Computed values

C-type yttria, complex formed by Al incorporated on the Y sublattice and an O-site vacancy, charge +1, spin 1/2, on the Y site with 6 O at a mean 2.28 Å, about C1 symmetry, nucleus: O with 1 Al at 1.88 Å and 3 Y at 2.39 to 2.55 Å, 4.38 Å from the atom with the most spin
functional: PBEsol on HSE06 geometries
¹⁷O A_iso: -14.0 MHz
electron–nuclear dipolar coupling constant T for ¹⁷O (A∥ = A_iso + 2T): -1.43 MHz
¹⁷O quadrupole coupling constant: -2.51 MHz
∫(ρ↑ − ρ↓) dV over the atom's Voronoi cell: 0.026 electrons

amorphous HfO2 with 6.7 F per nm², Cl atom (bonded to B, and to Hf of the surface; Cl-B 1.87 Å, Cl-surface Hf 3.00 Å) of intact adsorbed BCl3, coverage 0.84 per nm²
functional: r2SCAN ΔSCF on r2SCAN+rVV10 geometries
remark: not checked against measurements; one small patch, and a learned potential made the glass; the surface is metastable, as it has a lower form
Cl 2p3/2 binding energy shift relative to Cl bonded to B in gas-phase BCl3: -2.07 eV
Cl 2p3/2 BE shift, initial-state part (reference: Cl bonded to B in gas-phase BCl3): -0.53 eV
final-state contribution to the Cl 2p3/2 core-level shift relative to Cl bonded to B in gas-phase BCl3: -1.54 eV

supported Co_6 cluster on bare m-ZrO2(-111), before reaction with the surface
functional: rev-vdW-DF2
remark: the same calculation in r2SCAN+rVV10 missed its lab check; the flat form isn't level
relative energy of the upright or heaped isomer with respect to the flat-lying isomer: -0.31 eV

H-terminated Si(110) (one H per surface Si atom), etch step (*Si)Si(OH)3 + H2O(g) → *SiH + Si(OH)4(g) (H2O breaking the last Si-Si back bond; once the site has reacted with 2 H2O), simulation cell of 1.25 nm²
functional: rev-vdW-DF2//r2SCAN+rVV10
remark: r2SCAN+rVV10 missed its lab check on barriers
energy barrier from the adsorbed reactants to the transition state: 1.15 eV
ETS (relative to separated reactants): 0.68 eV